DFT results

According to PBEsol on r2SCAN geometries, Mg_Ti at the unstable stacking fault along the 1/3[$\bar{1}$2$\bar{1}$0] slip path on (10$\bar{1}$0) in Ti in P6$_{3}$/mmc, no. 194 (remark: not checked against measurements) has a segregation energy at the site closest to the fault plane (negative = bound) of -0.072 eV and an E$_{seg}$ at the near-fault site favoured by r2SCAN but not by this method, negative for binding of -0.042 eV.
At the rev-vdW-DF2 with HSE06 band edges level, a Pd$_{\mathrm{i}}$ center in β-MoSi$_{2}$ (using elemental reference phases for the atomic chemical potentials) (remark: an unsure finite-size correction; a lower state may be missing; not checked against measurements) shows a formation energy (E$_{F}$ = E$_{g}$/2) of 4.44 eV and a most stable charge state with the Fermi level at midgap of 0.00 e.